Relaxed structures from a DFT study of Fe on Zr's site at the coherent twin boundary through the cations on (111) in ZrN (Fm-3m)

They can include metastable forms and reference structures, such as a clean host or a free molecule. Learned potentials proposed many of the starting structures, and made any amorphous part.

A guest at one site (FeN126Zr125, net moment 3.3 μB), relaxed in r2SCAN:
252
Lattice="9.7285 0 0 -4.8643 8.4252 0 0 0 37.2119" pbc="T T T"
Zr 1.621 0.934 1.284
Zr 4.865 0.934 1.284
Zr 8.107 0.927 1.28
Zr -0.008 3.747 1.276
Zr 3.243 3.743 1.284
Zr 6.493 3.747 1.276
Zr -1.621 6.542 1.276
Zr 1.628 6.555 1.28
Zr 4.858 6.555 1.28
N 0.012 1.88 2.602
N 3.243 1.87 2.595
N 6.474 1.88 2.602
N -1.621 4.679 2.609
N 1.619 4.664 2.602
N 4.866 4.664 2.602
N -3.229 7.493 2.602
N -0.014 7.493 2.602
N 3.243 7.487 2.581
Zr 3.243 0.025 3.947
Zr 1.644 2.793 3.946
Zr 4.841 2.793 3.946
Zr 8.107 2.798 3.912
Zr 0.008 5.62 3.912
Zr 3.243 5.638 3.888
Zr 6.478 5.62 3.912
Zr 1.642 8.412 3.887
Zr 4.844 8.412 3.887
N 1.579 0.91 5.232
N 4.907 0.91 5.232
N 3.243 3.791 5.233
N 8.107 0.941 5.264
N 0.003 3.741 5.264
N 6.483 3.741 5.264
N 1.616 6.548 5.265
N 4.87 6.548 5.265
N -1.621 6.554 5.264
Fe 3.243 1.87 6.356
Zr 0.046 1.875 6.584
Zr 6.44 1.875 6.584
Zr 1.64 4.637 6.584
Zr 4.845 4.637 6.584
Zr -1.621 4.679 6.584
Zr -3.216 7.525 6.584
Zr -0.027 7.525 6.584
Zr 3.243 7.487 6.551
N 0.005 0.001 7.842
N 6.481 0.001 7.842
N 1.617 2.809 7.846
N 4.868 2.809 7.846
N 8.107 2.796 7.835
N 0.009 5.62 7.835
N 3.243 5.609 7.842
N 6.476 5.62 7.835
N -1.621 8.419 7.845
Zr 1.641 0.946 9.22
Zr 4.845 0.946 9.22
Zr 8.107 0.929 9.238
Zr 3.243 3.72 9.22
Zr 1.626 6.554 9.238
Zr 4.86 6.554 9.238
Zr -0.013 3.75 9.256
Zr 6.498 3.75 9.256
Zr -1.621 6.537 9.256
N 0.002 -0.001 10.646
N 6.484 -0.001 10.646
N 1.616 2.81 10.639
N 4.869 2.81 10.639
N 8.107 2.806 10.645
N 0 5.615 10.645
N 3.243 5.613 10.646
N 6.485 5.615 10.645
N -1.621 8.417 10.639
Zr 0.001 1.868 11.908
Zr 3.243 1.871 11.913
Zr 6.484 1.868 11.908
Zr -1.621 4.679 11.938
Zr 1.624 4.679 11.908
Zr 4.861 4.679 11.908
Zr -3.244 7.49 11.909
Zr 0.001 7.49 11.909
Zr 3.243 7.487 11.925
N 1.621 0.934 13.228
N 4.864 0.934 13.228
N 8.107 0.936 13.227
N 0.004 3.741 13.227
N 3.243 3.743 13.228
N 6.482 3.741 13.227
N -1.621 6.555 13.227
N 1.62 6.55 13.227
N 4.865 6.55 13.227
Zr 0.002 -0.001 14.583
Zr 6.484 -0.001 14.583
Zr 1.618 2.809 14.581
Zr 4.868 2.809 14.581
Zr 8.107 2.803 14.584
Zr 0.004 5.617 14.584
Zr 3.243 5.613 14.583
Zr 6.482 5.617 14.584
Zr -1.621 8.419 14.581
N 0.001 1.87 15.903
N 3.243 1.871 15.897
N 6.485 1.87 15.903
N -1.621 4.679 15.9
N 1.622 4.678 15.903
N 4.863 4.678 15.903
N -3.243 7.488 15.903
N 0 7.488 15.903
N 3.243 7.487 15.9
Zr 1.622 0.935 17.214
Zr 4.864 0.935 17.214
Zr 8.107 0.936 17.213
Zr 0.001 3.742 17.215
Zr 3.243 3.743 17.214
Zr 6.485 3.742 17.215
Zr -1.621 6.552 17.215
Zr 1.62 6.55 17.213
Zr 4.865 6.55 17.213
N -1.621 2.807 18.545
N 1.622 2.806 18.545
N 4.864 2.806 18.545
N -3.243 5.615 18.545
N 0 5.615 18.545
N 3.243 5.616 18.544
N -1.621 8.424 18.545
N 1.622 8.423 18.544
N 4.863 8.423 18.544
Zr 0 1.87 19.875
Zr 3.243 1.871 19.873
Zr 6.486 1.87 19.875
Zr -1.621 4.679 19.874
Zr 1.622 4.679 19.875
Zr 4.864 4.679 19.875
Zr -3.243 7.487 19.875
Zr 0 7.487 19.875
Zr 3.243 7.487 19.875
N 1.622 0.935 21.188
N 4.864 0.935 21.188
N 8.107 0.935 21.187
N 0 3.743 21.187
N 3.243 3.742 21.188
N 6.486 3.743 21.187
N -1.621 6.551 21.187
N 1.621 6.551 21.187
N 4.864 6.551 21.187
Zr -1.621 2.807 22.509
Zr 1.622 2.806 22.509
Zr 4.864 2.806 22.509
Zr -3.242 5.615 22.509
Zr -0.001 5.615 22.509
Zr 3.243 5.616 22.508
Zr -1.621 8.424 22.509
Zr 1.622 8.423 22.508
Zr 4.863 8.423 22.508
N 0.001 1.87 23.861
N 3.243 1.871 23.862
N 6.485 1.87 23.861
N -1.621 4.679 23.861
N 1.622 4.679 23.861
N 4.863 4.679 23.861
N -3.243 7.488 23.861
N 0 7.488 23.861
N 3.243 7.487 23.862
Zr 1.622 0.935 25.171
Zr 4.864 0.935 25.171
Zr 8.107 0.934 25.17
Zr -0.001 3.743 25.169
Zr 3.243 3.743 25.171
Zr 6.486 3.743 25.169
Zr -1.621 6.55 25.169
Zr 1.621 6.551 25.17
Zr 4.864 6.551 25.17
N -1.621 2.807 26.452
N 1.621 2.807 26.451
N 4.865 2.807 26.451
N -3.243 5.615 26.452
N 0 5.615 26.452
N 3.243 5.616 26.451
N -1.621 8.423 26.451
N 1.622 8.423 26.451
N 4.864 8.423 26.451
Zr 0 1.87 27.854
Zr 3.243 1.871 27.855
Zr 6.485 1.87 27.854
Zr -1.621 4.679 27.855
Zr 1.622 4.679 27.854
Zr 4.864 4.679 27.854
Zr -3.243 7.488 27.854
Zr 0 7.488 27.854
Zr 3.243 7.487 27.855
N 3.243 -0.001 29.258
N 1.622 2.806 29.258
N 4.863 2.806 29.258
N 8.107 2.806 29.258
N 0.001 5.615 29.258
N 3.243 5.615 29.256
N 6.485 5.615 29.258
N -4.864 8.423 29.256
N 1.621 8.423 29.256
Zr 1.619 0.933 30.538
Zr 4.866 0.933 30.538
Zr 8.107 0.933 30.536
Zr 0.001 3.742 30.533
Zr 3.243 3.745 30.538
Zr 6.484 3.742 30.533
Zr -1.621 6.553 30.533
Zr 1.623 6.552 30.536
Zr 4.863 6.552 30.536
N 0.001 1.875 31.846
N 3.243 1.87 31.842
N 6.485 1.875 31.846
N -1.621 4.679 31.849
N 1.618 4.676 31.846
N 4.868 4.676 31.846
N -3.239 7.486 31.846
N -0.004 7.486 31.846
N 3.243 7.487 31.847
Zr 3.243 0.002 33.202
Zr 1.625 2.805 33.202
Zr 4.861 2.805 33.202
Zr 8.107 2.8 33.202
Zr 0.006 5.618 33.202
Zr 3.243 5.615 33.198
Zr 6.48 5.618 33.202
Zr 1.622 8.423 33.198
Zr 4.864 8.423 33.198
N 1.617 0.932 34.521
N 4.868 0.932 34.521
N 8.107 0.935 34.524
N -0.003 3.744 34.515
N 3.243 3.747 34.521
N 6.488 3.744 34.515
N -1.621 6.548 34.515
N 1.62 6.551 34.524
N 4.865 6.551 34.524
Zr 0.002 1.876 35.835
Zr 3.243 1.87 35.833
Zr 6.483 1.876 35.835
Zr -1.621 4.679 35.836
Zr 1.618 4.674 35.835
Zr 4.868 4.674 35.835
Zr -3.237 7.487 35.835
Zr -0.006 7.487 35.835
Zr 3.243 7.487 35.823
N 3.243 0 37.17
N 1.623 2.806 37.17
N 4.862 2.806 37.17
N 8.107 2.801 37.162
N 0.005 5.618 37.162
N 3.243 5.614 37.155
N 6.48 5.618 37.162
N -4.864 8.424 37.155
N 1.621 8.424 37.155

A guest at one site (FeN126Zr125, net moment 3.2 μB), relaxed in r2SCAN:
252
Lattice="9.7285 0 0 -4.8643 8.4252 0 0 0 37.2119" pbc="T T T"
Zr 1.601 0.925 1.312
Zr 4.862 0.934 1.284
Zr 8.122 0.925 1.312
Zr 3.239 3.745 1.284
Zr 6.484 3.745 1.284
Zr -0.003 3.78 1.254
Zr -1.593 6.534 1.254
Zr 1.588 6.534 1.254
Zr 4.861 6.572 1.312
N -0.003 1.881 2.58
N 3.239 1.871 2.595
N 6.484 1.871 2.595
N -1.634 4.674 2.602
N 1.629 4.674 2.602
N 4.861 4.681 2.595
N -3.238 7.484 2.58
N -0.003 7.5 2.602
N 3.232 7.484 2.58
Zr -1.601 2.776 3.897
Zr 1.596 2.776 3.897
Zr 4.861 2.808 3.915
Zr -0.003 5.616 3.894
Zr -3.262 5.652 3.897
Zr 3.256 5.652 3.897
Zr -1.663 8.42 3.897
Zr 1.658 8.421 3.897
Fe 9.726 -0.001 4.008
N 4.862 0.934 5.25
N -0.003 3.744 5.248
N 3.239 3.744 5.25
N 6.484 3.744 5.25
N -1.624 6.552 5.248
N 1.619 6.552 5.248
N 1.647 0.952 5.26
N 8.075 0.952 5.26
N 4.862 6.519 5.26
Zr -0.003 1.851 6.527
Zr -3.264 7.499 6.527
Zr 3.258 7.499 6.526
Zr 3.248 1.876 6.593
Zr 6.475 1.876 6.593
Zr -1.627 4.678 6.558
Zr 1.622 4.678 6.558
Zr 4.861 4.671 6.593
Zr -0.003 7.492 6.558
N 9.726 -0.001 7.832
N -1.616 2.802 7.829
N 1.611 2.802 7.829
N 4.861 2.808 7.846
N -3.246 5.626 7.829
N -0.003 5.616 7.829
N 3.241 5.626 7.829
N -1.633 8.42 7.829
N 1.627 8.42 7.829
Zr 1.616 0.934 9.233
Zr 4.861 0.931 9.239
Zr 8.107 0.934 9.233
Zr -0.003 3.744 9.234
Zr 3.236 3.746 9.239
Zr 6.487 3.746 9.239
Zr -1.624 6.552 9.234
Zr 1.619 6.552 9.234
Zr 4.861 6.555 9.233
N 3.239 0.002 10.638
N 6.484 0.002 10.638
N 9.726 -0.001 10.639
N 1.62 2.806 10.638
N 4.861 2.808 10.642
N 8.103 2.806 10.638
N -0.003 5.616 10.637
N 3.242 5.616 10.638
N 6.48 5.616 10.638
Zr -0.003 1.872 11.92
Zr 3.24 1.871 11.927
Zr 6.483 1.871 11.927
Zr -1.623 4.681 11.923
Zr 1.617 4.681 11.923
Zr 4.861 4.68 11.927
Zr -3.245 7.488 11.92
Zr -0.003 7.487 11.923
Zr 3.239 7.488 11.92
N 1.617 0.935 13.23
N 4.861 0.935 13.229
N 8.105 0.935 13.23
N -0.003 3.743 13.229
N 3.239 3.744 13.229
N 6.484 3.744 13.229
N -1.625 6.553 13.229
N 1.62 6.553 13.229
N 4.861 6.554 13.23
Zr 9.726 -0.001 14.582
Zr 1.619 2.808 14.581
Zr 4.861 2.808 14.582
Zr 8.104 2.808 14.581
Zr -0.003 5.616 14.581
Zr 3.24 5.616 14.581
Zr 6.483 5.616 14.581
Zr -1.623 8.424 14.581
Zr 1.618 8.424 14.581
N -0.003 1.872 15.904
N 3.24 1.871 15.905
N 6.483 1.871 15.905
N -1.624 4.68 15.905
N 1.618 4.68 15.905
N 4.861 4.68 15.905
N -3.245 7.488 15.904
N -0.003 7.488 15.905
N 3.24 7.488 15.904
Zr 1.618 0.935 17.218
Zr 4.861 0.936 17.218
Zr 8.105 0.935 17.218
Zr -0.003 3.743 17.218
Zr 3.24 3.744 17.218
Zr 6.483 3.744 17.218
Zr -1.625 6.552 17.218
Zr 1.619 6.552 17.218
Zr 4.861 6.553 17.218
N 3.24 0 18.547
N 6.483 0 18.547
N 9.726 -0.001 18.547
N 1.619 2.808 18.547
N 4.861 2.808 18.548
N 8.104 2.808 18.547
N -0.003 5.616 18.545
N 3.24 5.616 18.547
N 6.483 5.616 18.547
Zr -0.003 1.872 19.876
Zr 3.24 1.871 19.877
Zr 6.483 1.871 19.877
Zr -1.623 4.681 19.876
Zr 1.617 4.681 19.876
Zr 4.861 4.68 19.877
Zr -3.245 7.488 19.876
Zr -0.003 7.487 19.876
Zr 3.24 7.488 19.876
N 1.618 0.935 21.19
N 4.861 0.936 21.189
N 8.105 0.935 21.19
N -0.003 3.743 21.191
N 3.24 3.744 21.189
N 6.483 3.744 21.189
N -1.625 6.553 21.191
N 1.619 6.553 21.191
N 4.861 6.553 21.19
Zr 3.24 0 22.512
Zr 6.482 0 22.512
Zr 9.726 -0.001 22.513
Zr 1.62 2.808 22.512
Zr 4.861 2.808 22.514
Zr 8.103 2.808 22.512
Zr -0.003 5.616 22.511
Zr 3.241 5.615 22.512
Zr 6.482 5.615 22.512
N -0.003 1.872 23.864
N 3.239 1.871 23.865
N 6.484 1.871 23.865
N -1.624 4.68 23.864
N 1.618 4.68 23.864
N 4.861 4.681 23.865
N -3.246 7.488 23.864
N -0.003 7.488 23.864
N 3.24 7.488 23.864
Zr 1.619 0.935 25.173
Zr 4.861 0.936 25.172
Zr 8.104 0.935 25.173
Zr -0.003 3.744 25.172
Zr 3.24 3.744 25.172
Zr 6.483 3.744 25.172
Zr -1.624 6.552 25.172
Zr 1.618 6.552 25.172
Zr 4.861 6.552 25.173
N 9.726 -0.001 26.453
N 1.618 2.808 26.454
N 4.861 2.808 26.456
N 8.104 2.808 26.454
N -0.003 5.616 26.456
N 3.24 5.616 26.454
N 6.483 5.616 26.454
N -1.624 8.424 26.454
N 1.619 8.424 26.454
Zr -0.003 1.872 27.857
Zr 3.24 1.872 27.857
Zr 6.483 1.872 27.857
Zr -1.625 4.68 27.858
Zr 1.619 4.68 27.858
Zr 4.861 4.68 27.857
Zr -3.246 7.488 27.857
Zr -0.003 7.489 27.858
Zr 3.24 7.488 27.857
N 3.239 0 29.26
N 6.484 0 29.26
N 9.726 -0.001 29.258
N 1.619 2.806 29.26
N 4.861 2.808 29.264
N 8.104 2.806 29.26
N -0.003 5.616 29.262
N 3.242 5.617 29.26
N 6.481 5.617 29.26
Zr 1.618 0.935 30.54
Zr 4.861 0.932 30.538
Zr 8.105 0.935 30.54
Zr -0.003 3.745 30.537
Zr 3.237 3.745 30.538
Zr 6.486 3.745 30.538
Zr -1.624 6.552 30.537
Zr 1.618 6.552 30.537
Zr 4.861 6.554 30.54
N -0.003 1.875 31.848
N 3.243 1.873 31.847
N 6.48 1.873 31.847
N -1.628 4.678 31.85
N 1.623 4.678 31.85
N 4.862 4.677 31.847
N -3.243 7.487 31.848
N -0.003 7.493 31.85
N 3.237 7.487 31.848
Zr 3.237 0.001 33.204
Zr 6.486 0.001 33.204
Zr 9.726 -0.001 33.206
Zr 1.618 2.804 33.204
Zr 4.861 2.808 33.205
Zr 8.105 2.804 33.204
Zr -0.003 5.616 33.19
Zr 3.243 5.618 33.204
Zr 6.48 5.618 33.204
N 1.62 0.936 34.527
N 4.861 0.932 34.519
N 8.103 0.936 34.527
N -0.003 3.743 34.522
N 3.237 3.746 34.519
N 6.486 3.746 34.519
N -1.625 6.552 34.522
N 1.619 6.552 34.522
N 4.861 6.551 34.527
Zr -0.003 1.868 35.836
Zr 3.242 1.873 35.836
Zr 6.48 1.873 35.836
Zr -1.624 4.68 35.836
Zr 1.618 4.68 35.836
Zr 4.862 4.677 35.836
Zr -3.249 7.49 35.836
Zr -0.003 7.488 35.836
Zr 3.243 7.49 35.836
N -0.003 5.616 37.126
N 3.229 0.001 37.171
N 6.493 0.001 37.17
N 9.726 -0.001 37.172
N 1.615 2.797 37.171
N 4.861 2.808 37.168
N 8.108 2.797 37.17
N 3.247 5.624 37.17
N 6.476 5.624 37.17

A guest at one site (FeN126Zr125, net moment 3.3 μB), relaxed in r2SCAN:
252
Lattice="9.7285 0 0 -4.8643 8.4252 0 0 0 37.2119" pbc="T T T"
Fe 1.621 0.936 1.223
Zr 4.825 0.936 1.279
Zr 8.146 0.936 1.279
Zr 0.019 3.711 1.279
Zr 3.224 3.711 1.279
Zr 6.486 3.745 1.281
Zr -1.641 6.586 1.279
Zr 1.621 6.553 1.257
Zr 4.884 6.586 1.279
N -0.011 1.878 2.599
N 3.253 1.878 2.599
N 6.486 1.861 2.567
N -1.612 4.686 2.567
N 1.621 4.681 2.582
N 4.854 4.686 2.567
N -3.243 7.477 2.599
N 0 7.489 2.582
N 3.243 7.489 2.582
Zr 0.022 0.013 3.865
Zr 3.221 0.013 3.865
Zr 6.486 0.002 3.896
Zr 1.621 2.783 3.865
Zr 4.905 2.832 3.923
Zr 8.066 2.832 3.923
Zr -0.002 5.616 3.896
Zr 3.245 5.616 3.896
Zr 6.486 5.57 3.923
N 1.621 0.936 5.245
N 4.849 0.929 5.243
N 8.122 0.929 5.243
N 0.014 3.735 5.243
N 3.229 3.735 5.243
N -1.623 6.57 5.243
N 1.621 6.553 5.247
N 4.866 6.57 5.243
N 6.486 3.745 5.286
Zr 0.001 1.872 6.56
Zr 3.242 1.872 6.56
Zr 6.486 1.883 6.554
Zr -1.631 4.675 6.554
Zr 1.621 4.687 6.565
Zr 4.874 4.675 6.554
Zr -3.243 7.49 6.56
Zr 0.006 7.486 6.565
Zr 3.237 7.486 6.565
N 0 0 7.834
N 3.243 0 7.834
N 6.486 0.002 7.838
N -1.62 2.807 7.842
N 1.621 2.808 7.834
N 4.863 2.807 7.842
N -3.243 5.619 7.842
N -0.002 5.616 7.838
N 3.245 5.616 7.838
Zr 1.621 0.936 9.241
Zr 4.864 0.936 9.24
Zr 8.108 0.936 9.24
Zr 0 3.744 9.24
Zr 3.243 3.744 9.24
Zr 6.486 3.745 9.248
Zr -1.622 6.553 9.24
Zr 1.621 6.553 9.243
Zr 4.864 6.553 9.24
N -1.62 2.808 10.644
N 1.621 2.81 10.643
N 4.863 2.808 10.644
N -3.243 5.618 10.644
N 0.001 5.617 10.644
N 3.242 5.617 10.644
N -1.62 8.424 10.643
N 1.621 8.424 10.644
N 4.863 8.424 10.643
Zr 0 1.872 11.924
Zr 3.243 1.872 11.924
Zr 6.486 1.872 11.924
Zr -1.621 4.681 11.924
Zr 1.621 4.681 11.928
Zr 4.864 4.681 11.924
Zr -3.243 7.489 11.924
Zr 0 7.489 11.928
Zr 3.243 7.489 11.928
N 1.621 0.936 13.232
N 4.864 0.937 13.233
N 8.107 0.937 13.233
N -0.001 3.744 13.233
N 3.244 3.744 13.233
N 6.486 3.745 13.233
N -1.622 6.552 13.233
N 1.621 6.553 13.233
N 4.865 6.552 13.233
Zr 0 0 14.585
Zr 3.243 0 14.585
Zr -1.621 2.808 14.586
Zr 1.621 2.808 14.585
Zr 4.864 2.808 14.586
Zr -3.243 5.617 14.586
Zr 0.001 5.617 14.586
Zr 3.242 5.617 14.586
Zr 1.621 8.424 14.586
N 0 1.872 15.908
N 3.242 1.872 15.908
N 6.486 1.872 15.908
N -1.621 4.681 15.908
N 1.621 4.68 15.909
N 4.864 4.681 15.908
N -3.243 7.489 15.908
N 0 7.489 15.909
N 3.243 7.489 15.909
Zr 1.621 0.936 17.221
Zr 4.865 0.936 17.221
Zr 8.107 0.936 17.221
Zr -0.001 3.745 17.221
Zr 3.243 3.745 17.221
Zr 6.486 3.745 17.22
Zr -1.621 6.552 17.221
Zr 1.621 6.553 17.221
Zr 4.864 6.552 17.221
N 0 0 18.55
N 3.243 0 18.55
N 1.621 2.808 18.55
N 6.486 0 18.551
N -1.622 2.809 18.551
N 4.865 2.809 18.551
N -3.243 5.616 18.551
N 0 5.617 18.551
N 3.243 5.617 18.551
Zr 0.001 1.872 19.88
Zr 3.242 1.872 19.88
Zr 6.486 1.873 19.88
Zr -1.622 4.681 19.88
Zr 1.621 4.68 19.88
Zr 4.865 4.681 19.88
Zr -3.243 7.49 19.88
Zr -0.001 7.489 19.88
Zr 3.244 7.489 19.88
N 1.621 0.936 21.194
N 4.864 0.936 21.193
N 8.107 0.936 21.193
N 0 3.745 21.193
N 3.243 3.745 21.193
N 6.486 3.745 21.194
N -1.621 6.553 21.193
N 1.621 6.553 21.193
N 4.864 6.553 21.193
Zr 0 0 22.515
Zr 3.243 0 22.515
Zr 6.486 0 22.516
Zr -1.621 2.808 22.515
Zr 1.621 2.809 22.515
Zr 4.864 2.808 22.515
Zr -3.243 5.617 22.515
Zr 0 5.617 22.516
Zr 3.243 5.617 22.516
N 0 1.872 23.867
N 3.243 1.872 23.867
N 6.486 1.873 23.868
N -1.622 4.68 23.868
N 1.621 4.681 23.868
N 4.865 4.68 23.868
N -3.243 7.489 23.867
N 0 7.489 23.868
N 3.243 7.489 23.868
Zr 1.621 0.936 25.175
Zr 4.864 0.937 25.176
Zr 8.107 0.937 25.176
Zr 0 3.744 25.176
Zr 3.243 3.744 25.176
Zr 6.486 3.745 25.177
Zr -1.622 6.553 25.176
Zr 1.621 6.553 25.175
Zr 4.865 6.553 25.176
N 0 0 26.458
N 3.243 0 26.458
N -1.621 2.808 26.457
N 1.621 2.808 26.458
N 4.864 2.808 26.457
N -3.243 5.617 26.457
N 0.001 5.617 26.458
N 3.242 5.617 26.458
N 1.621 8.424 26.458
Zr 0 1.872 27.861
Zr 3.243 1.872 27.861
Zr 6.486 1.872 27.861
Zr -1.621 4.681 27.861
Zr 1.621 4.68 27.861
Zr 4.864 4.681 27.861
Zr -3.243 7.489 27.861
Zr 0 7.489 27.861
Zr 3.243 7.489 27.861
N 3.244 -0.001 29.265
N 6.486 0.001 29.265
N 9.727 -0.001 29.265
N -1.623 2.809 29.261
N 1.621 2.81 29.265
N 4.866 2.809 29.261
N -3.243 5.615 29.261
N -0.001 5.616 29.265
N 3.244 5.616 29.265
Zr 1.621 0.936 30.543
Zr 4.863 0.941 30.542
Zr 8.108 0.941 30.542
Zr -0.004 3.741 30.542
Zr 3.247 3.741 30.542
Zr -1.626 6.551 30.542
Zr 1.621 6.553 30.531
Zr 4.869 6.551 30.542
Zr 6.486 3.745 30.551
N 6.486 1.865 31.849
N -1.615 4.684 31.849
N 1.621 4.683 31.848
N 4.858 4.684 31.849
N 0.002 7.488 31.848
N 3.241 7.488 31.848
N 0.001 1.872 31.856
N 3.242 1.872 31.856
N -3.243 7.49 31.856
Zr 0.003 0.001 33.209
Zr 3.24 0.001 33.209
Zr 6.486 0.003 33.207
Zr 1.621 2.805 33.209
Zr 4.869 2.811 33.204
Zr 8.102 2.811 33.204
Zr -0.003 5.615 33.207
Zr 3.246 5.615 33.207
Zr 6.486 5.611 33.204
N 1.621 0.936 34.532
N 4.852 0.94 34.531
N 8.119 0.94 34.531
N 0.003 3.732 34.531
N 3.24 3.732 34.531
N 6.486 3.745 34.534
N -1.631 6.561 34.531
N 1.621 6.553 34.498
N 4.874 6.561 34.531
Zr 6.486 1.866 35.835
Zr -1.616 4.684 35.835
Zr 1.621 4.705 35.81
Zr 4.859 4.684 35.835
Zr 0.021 7.477 35.81
Zr 3.221 7.477 35.81
Zr 0.018 1.862 35.866
Zr 3.225 1.862 35.866
Zr -3.243 7.509 35.866
N 1.621 2.83 37.147
N -1.603 8.414 37.147
N 4.845 8.414 37.147
N 6.486 0.007 37.169
N -1.621 2.808 37.164
N 4.864 2.808 37.164
N -3.243 5.617 37.164
N -0.006 5.613 37.169
N 3.249 5.613 37.169
